Calculated properties

We ran DFT (PBEsol) on Sn2MnO4 (Fmmm) and found that its net magnetization is 0.00 μB/atom.
We ran DFT (PBEsol) on Sn2GeSiO8 (P1) and found that its ΔEf is -1.92 eV per atom.